crystal; space group; theory; result
MnPd3Al4; #123; DFT (r2SCAN); "mean Bader basin volume (Mn) 16.2 Å³; mean Bader basin volume (Pd) 21.7 Å³; mean Bader basin volume (Al) 8.0 Å³"
LaRh3Pd2; #191; DFT (r2SCAN); "mean Bader basin volume (La) 20.1 Å³; mean Bader basin volume (Rh) 17.7 Å³; mean Bader basin volume (Pd) 16.4 Å³"
Ca4MgAu; #216; DFT (r2SCAN); "mean Bader basin volume (Ca) 20.5 Å³; mean Bader basin volume (Mg) 56.2 Å³; mean Bader basin volume (Au) 57.6 Å³"
Ba2PtGaAl2; #99; DFT (r2SCAN); "mean Bader basin volume (Ba) 33.4 Å³; mean Bader basin volume (Pt) 41.9 Å³; mean Bader basin volume (Ga) 34.9 Å³; mean Bader basin volume (Al) 11.2 Å³"
Sr2Pd12Ge7; #174; DFT (r2SCAN); "mean Bader basin volume (Sr) 17.3 Å³; mean Bader basin volume (Pd) 17.9 Å³; mean Bader basin volume (Ge) 15.4 Å³"
Ni2InGeO6; #1; r2SCAN+U; "mean Bader basin volume (Ni) 8.2 Å³; mean Bader basin volume (In) 11.4 Å³; mean Bader basin volume (Ge) 6.4 Å³; mean Bader basin volume (O) 11.3 Å³"
Rb6MnCl8; #225; r2SCAN+U+rVV10; "mean Bader basin volume (Rb) 28.1 Å³; mean Bader basin volume (Mn) 11.9 Å³; mean Bader basin volume (Cl) 35.8 Å³"
K2NaLaF6; #14; DFT (r2SCAN); "mean Bader basin volume (K) 19.8 Å³; mean Bader basin volume (Na) 8.2 Å³; mean Bader basin volume (La) 18.9 Å³; mean Bader basin volume (F) 18.2 Å³"